Computed values

| formula | space group | case | theory | mean distance to the closest neighbouring atom [Å] | film thickness measured between the outermost atomic centers [Å] | separation of the closest pair of atoms [Å] |
|---|---|---|---|---|---|---|
| Al | Fm-3m | (111) surface, 9.3 Å film | DFT (PBE) | 2.847 | 7.004 | 2.842 |